A complex of substitutional nitrogen on the oxygen site and substitutional fluorine on the oxygen site (NO–FO) in theta-Al₂O₃ (charge -1, spin 1/2, on the O site with 3 Al at a mean 1.83 Å and the O site with 4 Al at a mean 1.93 Å, about C1 symmetry, nucleus: F with 2 Al at 1.82 to 1.89 Å, part of the defect, 1.82 Å from the atom with the most spin) was studied in PBEsol on HSE06 geometries (remark: this charge is never the stable one), where its Voronoi atomic spin population ρ equals 0.070 electrons.

C on N's site next to Ca on Al's site in wurtzite AlN (P63mc) (charge -1, spin 1/2, about C3v symmetry, nucleus: Al with 4 N at 1.87 to 1.89 Å, 4.16 Å from the atom with the most spin, mean of 6 alike) was studied in DD-PBE0 on HSE06 geometries, where its Voronoi atomic spin population ρ equals 0.002 electrons.

A complex of substitutional nitrogen on the oxygen site and substitutional nitrogen on the oxygen site (NO–NO) in A-La₂O₃ (charge +1, spin 1/2, on the O site with 6 La at a mean 2.73 Å and the O site with 4 La at a mean 2.39 Å, about Cs symmetry, nucleus: La with 6 O at 2.33 to 2.86 Å and 2 N at 2.50 to 2.94 Å, 2.94 Å from the atom with the most spin) was studied in PBEsol on HSE06 geometries (remark: this charge is never the stable one), where its Voronoi atomic spin population ρ equals 0.050 electrons.

Substitutional manganese on the silicon site (MnSi) in zinc-blende Si₀.₅Ge₀.₅ (an ordered alloy, charge 0, spin 3/2, about C3v symmetry, nucleus: Si with 4 Ge at 2.40 to 2.41 Å, 3.92 Å from the atom with the most spin, mean of 6 alike) was studied in HSE (remark: may be spin-contaminated; sensitive to the k-mesh), where its Voronoi atomic spin population ρ equals -0.023 electrons, its site-projected net spin of s character (PAW sphere) equals 0.001 electrons, its l = 1 component of the spin population in the atom's PAW sphere equals -0.008 electrons and its d-projected spin magnetization within the atom's PAW sphere equals -0.002 electrons.

A complex of substitutional titanium on the hafnium site and substitutional aluminum on the zirconium site (TiHf–AlZr) in ordered Hf₀.₅Zr₀.₅O₂ (Pc) (polar orthorhombic phase, Hf and Zr in alternate (001) planes, charge 0, spin 1/2, about C1 symmetry, nucleus: Ti with 7 O at 1.89 to 2.60 Å, part of the defect, 3.21 Å from the atom with the most spin) was studied in PBEsol on HSE06 geometries (remark: a lower, rearranged state exists), where its Voronoi atomic spin population ρ equals -0.003 electrons.

A complex of a hydrogen interstitial defect and substitutional silicon on the gallium site (Hᵢ–Si_Ga) in GaP (charge +1, spin 1/2, about C3v symmetry, nucleus: P with 4 Ga at 2.34 to 2.36 Å, 3.56 Å from the atom with the most spin, mean of 3 alike) was studied in PBEsol on HSE06 geometries (remark: this charge is never the stable one), where its Voronoi atomic spin population ρ equals 0.016 electrons.

Within r2SCAN on HSE06 geometries, Ba on Hf's site next to Ta on Hf's site in monoclinic HfO2 (P21/c) (charge 0, spin 1/2, about C1 symmetry, nucleus: Hf with 7 O at 2.00 to 2.77 Å, 2.77 Å from the atom with the most spin) (remark: this charge is never the stable one) is found to have a Voronoi atomic spin population ρ of -0.009 electrons.

Within DD-PBE0 on HSE06 geometries, B on Ga's site next to a vacancy of Ga in zinc-blende GaAs (F-43m) (charge 0, spin 3/2, about Cs symmetry, nucleus: As with 4 Ga at 2.45 to 2.47 Å, 8.35 Å from the atom with the most spin) (remark: the ground state is unsure) is found to have a Voronoi atomic spin population ρ of 0.042 electrons.

Within PBEsol on HSE06 geometries, substitutional platinum on the silicon site (PtSi) in 4H-SiC (4H polytype, charge +1, spin 1/2, on the hexagonal site of Si, about Cs symmetry, nucleus: Si with 4 C at 1.87 to 1.88 Å, 3.14 Å from the atom with the most spin, mean of 2 alike) is found to have a Voronoi atomic spin population ρ of 0.023 electrons.

Substitutional platinum on the gallium site (PtGa) in GaN (charge +1, spin 1, about Cs symmetry, nucleus: Pt with 4 N at 1.99 to 2.11 Å, part of the defect and with the most spin) was studied in HSE (remark: the ground state is unsure), where its Voronoi atomic spin population ρ equals 0.907 electrons, its site-projected net spin of s character (PAW sphere) equals -0.005 electrons, its l = 1 component of the spin population in the atom's PAW sphere equals 0.037 electrons and its d-projected spin magnetization within the atom's PAW sphere equals 0.742 electrons.

Within r2SCAN on HSE06 geometries, substitutional titanium on the hafnium site (TiHf) in hafnon (HfSiO₄) (charge +1, spin 1/2, about C1 symmetry, nucleus: Si with 4 O at 1.61 to 1.67 Å, 1.67 Å from the atom with the most spin) is found to have a Voronoi atomic spin population ρ of -0.010 electrons.

Within DD-PBE0 on HSE06 geometries, a complex of substitutional tellurium and substitutional bismuth (TeSi–BiSi) in Si (charge 0, spin 1/2, about C3v symmetry, nucleus: Si with 3 Si at 2.33 to 2.34 Å and 1 Te at 2.58 Å, with the most spin, mean of 3 alike) (remark: probably depends on the cell's size) is found to have a Voronoi atomic spin population ρ of 0.084 electrons.

A complex of substitutional gallium on the tin site and substitutional fluorine on the oxygen site (GaSn–FO) in rutile SnO₂ (charge +1, spin 1/2, about Cs symmetry, nucleus: Sn with 6 O at 2.05 to 2.09 Å, 4.86 Å from the atom with the most spin, mean of 2 alike) was studied in r2SCAN on HSE06 geometries, where its Voronoi atomic spin population ρ equals 0.000 electrons.

Within PBEsol on HSE06 geometries, a complex of a hydrogen interstitial defect and substitutional niobium on the zirconium site (Hᵢ–Nb_Zr) in monoclinic ZrO₂ (P2₁/c) (charge -1, spin 1/2, about C1 symmetry, nucleus: Zr with 7 O at 2.07 to 2.27 Å, 3.53 Å from the atom with the most spin) is found to have a Voronoi atomic spin population ρ of 0.012 electrons.

Within HSE, substitutional tungsten on the gallium site (WGa) in β-Ga₂O₃ (C2/m) (charge 0, spin 3/2, on the Ga site with 6 O at a mean 2.00 Å, about Cs symmetry, nucleus: W with 6 O at 2.07 to 2.14 Å, part of the defect and with the most spin) is found to have a Voronoi atomic spin population ρ of 2.296 electrons, a site-projected net spin of s character (PAW sphere) of 0.120 electrons, a l = 1 component of the spin population in the atom's PAW sphere of 0.004 electrons, a d-projected spin magnetization within the atom's PAW sphere of 2.161 electrons and an atomic f spin population ρf (PAW sphere) of 0.002 electrons.

Within r2SCAN on HSE06 geometries, a hydrogen interstitial defect (Hᵢ) in zircon-type ZrSiO₄ (charge 0, spin 1/2, about C1 symmetry, nucleus: Si with 4 O at 1.60 to 1.69 Å, 3.87 Å from the atom with the most spin) (remark: this charge is never the stable one) is found to have a Voronoi atomic spin population ρ of 0.001 electrons.

Within r2SCAN on HSE06 geometries, a complex of substitutional boron and substitutional boron (BC–BC) in cubic diamond (C) (charge -1, spin 1/2, about D3d symmetry, nucleus: C with 4 C at 1.54 Å, 4.25 Å from the atom with the most spin, mean of 6 alike) is found to have a Voronoi atomic spin population ρ of 0.002 electrons.

Substitutional magnesium (MgGe) in Ge (at the measured lattice, charge -1, spin 1/2, about Cs symmetry, nucleus: Ge with 4 Ge at 2.42 to 2.45 Å, 2.42 Å from the atom with the most spin) was studied in r2SCAN on HSE06 geometries (remark: not fully relaxed; probably depends on the cell's size; sensitive to the k-mesh), where its Voronoi atomic spin population ρ equals 0.010 electrons.

Within r2SCAN on HSE06 geometries, substitutional tungsten on the gallium site (WGa) in monoclinic ZnGaInO₄ (P2/m) (Ga and Zn ordered in rows, charge +1, spin 1, about Cs symmetry, nucleus: W with 5 O at 1.88 to 2.14 Å, part of the defect and with the most spin) is found to have a Voronoi atomic spin population ρ of 1.409 electrons.

Within PBEsol on HSE06 geometries, a complex of a copper interstitial defect and substitutional germanium on the silicon site (Cuᵢ–Ge_Si) in low quartz (SiO₂) (charge +2, spin 1/2, about C1 symmetry, nucleus: Si with 4 O at 1.57 to 1.69 Å, 2.75 Å from the atom with the most spin) is found to have a Voronoi atomic spin population ρ of -0.001 electrons.

Within DD-PBE0 on HSE06 geometries, a complex of substitutional hafnium on the yttrium site and substitutional calcium on the yttrium site (HfY–CaY) in cubic Y₂O₃ (charge -1, spin 1/2, on the Y site with 6 O at a mean 2.28 Å and the Y site with 6 O at a mean 2.28 Å, about C1 symmetry, nucleus: Y with 6 O at 2.24 to 2.38 Å, 3.8 Å from the atom with the most spin) is found to have a Voronoi atomic spin population ρ of 0.147 electrons.

A complex of substitutional cadmium on the indium site and substitutional carbon on the phosphorus site (CdIn–CP) in InP (charge -1, spin 1/2, about C3v symmetry, nucleus: P with 3 In at 2.53 to 2.55 Å and 1 Cd at 2.56 Å, 4.3 Å from the atom with the most spin, mean of 3 alike) was studied in PBEsol on HSE06 geometries, where its Voronoi atomic spin population ρ equals 0.027 electrons.